Compound  Symmetry  Case  Theory  Remark  Isotropic ¹⁷⁷Hf hyperfine coupling a [MHz]  Axial ¹⁷⁷Hf hyperfine coupling b (A∥ = a + 2b) [MHz]
monoclinic HfO2  P21/c  interstitial O, charge +1, spin 1/2, about C1 symmetry, nucleus: Hf with 7 O at 2.04 to 2.29 Å, 3.58 Å from the atom with the most spin  DD-PBE0 on HSE06 geometries  the isotropic part lacks core polarization  -4.78  -0.08
hafnium zirconate  Pc  hydrogen–oxygen defect pair (H<sub>i</sub>–O<sub>i</sub>), polar orthorhombic phase, Hf and Zr in alternate (001) planes, charge 0, spin 1/2, about C1 symmetry, nucleus: Hf with 7 O at 2.02 to 2.25 Å, 2.08 Å from the atom with the most spin  DD-PBE0 on HSE06 geometries  this charge is never the stable one; the isotropic part lacks core polarization  -22.0  -0.54